formula & system & theory & remark & result \\
\hline
PbF$_2$(111) in the β phase & ligand transfer F* + HCl → Cl* + HF, which hands Cl to a top Pb atom (originally bonded to 7 F), A = 1.35 nm² per surface cell & r2SCAN+rVV10 & not checked against measurements; may include a rearrangement of the surface; other bonds change too & reaction energy (from the separated reactants to the separated products) -0.48 eV \\
Si$_2$H$_6$* dissociation to SiH$_3$SiH$_2$* + H* on the (100) face of Ni-terminated δ-Ni$_2$Si, axes chosen so that b < a < c, carrying 5.7 Cl per nm² & lateral cell area: 1.05 nm² & rev-vdW-DF2 & the barrier may be too high, as the path starts above the reactants' lowest state; the saddle has no imaginary mode on a rigid slab & Si-H distance in the transition state (breaking bond) 1.91 Å; net Bader charge on the adsorbate in the transition state 0.21 e; zero-point correction to the forward barrier -0.05 eV \\
m-HfO$_2$($\bar{1}$11) fluorinated to 18.3 F per nm² & reaction Hf* + 4 F* + 3 Hdmae(g) → Hf vacancy + HfF(dmae)3(g) + 3 HF(g) (dmae = 2-dimethylaminoethoxide) at a top Hf atom (originally bonded to 6 F; already out on the surface, 6.3 Å from its lattice site), surface: rebuilt, cell area: 1.31 nm² & RPBE//r2SCAN+rVV10 & r2SCAN+rVV10 missed its lab check on which materials etch; the surface has many rebuilt forms, and lower ones may exist; the surface is metastable, as it has a lower form & overall reaction energy per atom removed 2.52 eV \\
N-doped ZnTe (F-43m, 6.25% of Te sites substituted, 1.1×10²¹ cm⁻³) & without spin-orbit coupling, r2SCAN+rVV10 cell size and shape kept as before doping, periodically spaced neutral dopants & HSE06 on r2SCAN geometries & not checked against measurements & Fermi level below the valence band edge 0.206 eV; Fermi level below the conduction band edge 1.929 eV \\
OH adsorbed on Si(111), with one OH on each top Si atom & undissociated, 0.87 molecules/nm² & HSE06-D3//r2SCAN+rVV10 & not checked against measurements; an idealized termination; a bond of the surface opens & adsorption energy (negative if bound) -2.58 eV \\
interstitially incorporated Ni in amorphous GeO$_2$ & q = +2, cell-to-cell mean & r2SCAN & a learned potential made the glass & Bader charge of Ni (at the transition state of migration) 1.31 e; net spin moment (at the transition state of migration) 2 μB; distance from Ni to its nearest atom (at the transition state of migration) 1.93 Å; strain energy of the glass (at the transition state of migration) 2.77 eV \\
rutile TiO$_2$ & Cr at the Ti position (CrTi), total magnetization (μB): 0 for q = +2, 1 for q = +1 & r2SCAN & depends on the cell's size & mass-weighted displacement ΔQ between the charge states (+2/+1) 3.30 amu^½ Å; largest displacement of an atom between the charge states (+2/+1) 0.18 Å \\
the reaction Al(CH3)2Cl* → Al(CH3)2* + Cl* on Al-terminated θ-CuAl2(001) precovered with 3.8 (Cp) per nm² & 1.83 nm² cell & rev-vdW-DF2 & this method missed its lab check on clean surfaces' barriers; the barrier may be far too high, as the path may not begin at the reactant's lowest pose; the surface itself rearranges; the layer rearranges into a higher form than its reference, and a lower one may exist; the search may have missed a lower arrangement of the layer; only an estimate, as no saddle converged; it binds differently on the clean surface; the clean surface's cell may differ in width & energy of the transition state less that on the clean surface, both relative to the gas 1.20 eV \\